Crystal & Space group & System & Theory & Remark & Work function [eV] \\
\hline
InAu2Sb & Pmmn & (100) surface, 8.8 Å film & DFT-LDA & - & 4.57 \\
potassium iron molybdenum oxide KFeMo$_{2}$O$_{8}$ & P$\bar{3}$m1, trigonal & (10$\bar{1}$0)-oriented surface, 4.9 Å film & GGA-PBEsol & doubtful & 4.81 \\
W$_{4}$Ir$_{5}$Zn intermetallic & P4/mmm, tetragonal & (110)-oriented surface, 7.8 Å film & r²SCAN & - & 4.91 \\
AuCu$_{2}$ intermetallic & I4/mmm, tetragonal & (110)-oriented surface, 10.8 Å film & HISS+SOC & - & 4.93 \\